Simulation summary

[rVV10] HfMoTi2S8 (P3m1): elastic constant C33 = 51.17 GPa, elastic constant C44 = 14.35 GPa, Poisson's ratio from the Hill-averaged bulk and shear moduli = 0.223
[r2SCAN] HfTiWPd (P4mm): resistivity–mean free path product in the basal plane = 9.313 10⁻¹⁶ Ω m², c-axis resistivity–mean free path product = 19.61 10⁻¹⁶ Ω m²
[PET-OMat-S (machine-learned potential)] Ti2GaB6 (R-3m): atomic volume = 8.8 Å³ per atom
[PBEsol] Ga4AlP2Sb3 (Cm): theoretical band gap Eg = 0.45 eV